Simulation summary

Formula  Case  Functional  Remark  Energy relative to the polar o-phase (Pca2_1) [meV per formula unit]
HfO2 in the monoclinic P21/c phase, Al substituting on 6.25% of cation sites and F on 3.12% of anion sites  σ = 0, single SQS configuration, Hf30Al2O62F2  HSE06 on r2SCAN+rVV10 geometries  not checked against measurements  -69.0